Computed values

formula; symmetry; functional; result
Cs₂W₂O₇; C2/c; r2SCAN; "mass per unit volume 5.07 g/cc; signed distance to the hull of all other phases (positive above) 62 meV atom⁻¹; cohesive energy of the solid 5.71 eV/atom"
KSrBiF₆; Cmcm; r2SCAN; "mass per unit volume 5.10 g/cc; signed distance to the hull of all other phases (positive above) 16 meV atom⁻¹"
Ti₃Nb₂Ge₃; P6₃/mcm; r2SCAN; "mass per unit volume 6.78 g/cc; signed distance to the hull of all other phases (positive above) 31 meV atom⁻¹; cohesive energy of the solid 5.46 eV/atom; electronic density of states at the Fermi level N(E_F) 0.65 per eV per atom"
KAg₂Si₂; I4/mmm; PBE; "mass per unit volume 4.85 g/cc; signed distance to the hull of all other phases (positive above) 105 meV atom⁻¹; cohesive energy of the solid 2.93 eV/atom; electronic density of states at the Fermi level N(E_F) 0.37 per eV per atom"